Computed values

Crystal, Space group, Case, Functional, Result
Al2CoMn, P4/mmm, -, DFT (PBEsol), formation energy -0.40 eV per atom
FeRuLaSi2, I-4m2, -, DFT (r2SCAN), elastic constant C33 144.3 GPa; elastic constant C44 77.80 GPa; Poisson's ratio (Hill average) 0.237; longitudinal speed of sound in a polycrystal 5.674 km/s; transverse speed of sound in a polycrystal 3.331 km/s; elastic Debye temperature 426.6 K
Sn2InCuO6, R3, "-4.5% [0001] uniaxial strain, lateral dimensions fixed", DFT (r2SCAN), theoretical band gap 0.00 eV
CaSrO2, P-3m1, -, DFT (PBEsol), volume 15.0 Å³ per atom